Simulation summary

breaking of the Sn-O bond in a cluster model of SnO, Sn(OH)-OSnOH, on reaction with OH⁻ in the aqueous phase, hydrolytic pathway, 1 M etchant, 3 added explicit waters
functional: r²SCAN-D4/SMD//B3LYP-D4
remark: this method missed its lab check; rough, as its top isn't a saddle; the metal has fewer neighbors than in many solids, so may react far more easily than its film; the metal may hold too few waters; ωB97M-V's barriers on metals are below measured ones; forms with a further bridge, which can be much lower, were left out
free energy of activation ΔG_act (25 °C, max. rise from reactants or any prior minimum): 29.8 kJ/mol
log10 k (Eyring, per bond, k in s⁻¹, 25 °C, 1 M etchant): 7.6

breaking of the Sn-O bond in a cluster model of SnO2, Sn(OH)3-OSn(OH)3, on reaction with HF2⁻ in the aqueous phase, microsolvated by 3 extra waters, 1 mol/L etchant, metal binds the entering ligand first
functional: PBE0-D3(BJ)/SMD//B3LYP-D4
remark: this method missed its lab check; the metal has fewer neighbors than in many solids, so may react far more easily than its film; the metal may hold too few waters; ωB97M-V's barriers on metals are below measured ones; forms with a further bridge, which can be much lower, were left out
free energy of activation ΔG_act (25 °C, max. rise from reactants or any prior minimum): 50.9 kJ/mol
log10 k (Eyring, per bond, k in s⁻¹, 25 °C, 1 M etchant): 3.9

hydrolytic cleavage of the Si-O bond in aqueous Si(CH3)(OH)2-OSiH3 (a cluster representing a low-k OSG dielectric), no further explicit waters, etchant at 1 mol/L, an alternative to the lowest path found, direct path with no adduct
functional: PBE0-D3(BJ)/SMD//B3LYP-D4
remark: this method missed its lab check
free energy of activation ΔG_act (25 °C, max. rise from reactants or any prior minimum): 148.2 kJ/mol

aqueous cleavage of the Ge-Si bond of GeH2-Si on an edge of a ten-atom cage cut from silicon and capped with H, as on a (100) face, with Si elsewhere (a cluster model of SiGe) by F⁻, 1 M etchant, 3 more waters treated explicitly, direct channel with no intermediate adduct, distinct from the lowest-lying path found
functional: LC-ωPBE-D3(BJ)/SMD//B3LYP-D4
remark: this method missed its lab check; rough, as a constrained structure stands in for a saddle; ωB97M-V's barriers for Ge and SiGe are far above those from measured etch rates
free energy of activation ΔG_act (25 °C, max. rise from reactants or any prior minimum): 178.2 kJ/mol